Calculated properties

crystal  symmetry  system  theory  remark  theoretical E_gap [eV]
tetragonal cerium(IV) silicate (CeSiO4)  #141  (1 1 0)-oriented surface, 9.9 Å thin film  DFT (PBEsol)  -  1.59
rhombohedral FeLa2O6Sn (11-20) surface  #148  5.8 Å thin film  HSEsol  not the ground state  1.07
V2Pt  I4/mmm  -  r2SCAN+SOC  -  0.00
monoclinic AgBi2FS3  #11  -  HSEsol+SOC  -  1.15
ScGeTe  P4/nmm  (100) surface, 13.4 Å film  HSE06 hybrid DFT  -  0.00
Ca2AsI  R-3m  -  HSE06 hybrid DFT  -  2.28
monoclinic O7PbZr3  #11  -  r2SCAN50  -  6.93
TaV3Te8  R-3m  -  HSE06+D3(BJ)  -  0.00
rhombohedral Ga3HfZn3  #166  -  OFR2  -  0.00
Cd4S2TeSe  I-4  -  DFT-LDA  -  0.62
cubic BaIn3Mn  #221  -  HSE06 hybrid DFT  -  0.00
rhombohedral CdK3P2Rb  #160  -  r2SCAN+D3(BJ)  -  1.10